Calculated properties

* Y3AuZn2Al3 (P-62m): WC density of states within about 0.2 eV of the Fermi level 0.490 states/eV per atom
* Ni2O3 (Cmcm): r2SCAN density of states within about 0.2 eV of the Fermi level 0.185 states/eV per atom, largest spin moment on one atom 1.627 μB
* Cs3O4F (I4/mmm): r2SCAN density of states within about 0.2 eV of the Fermi level 1.596 states/eV per atom
* ordered LuTe0.5S0.5 (No. 166): optB88-vdW density of states within about 0.2 eV of the Fermi level 0.344 states/eV per atom, mean Fermi velocity 3.537 10⁵ m/s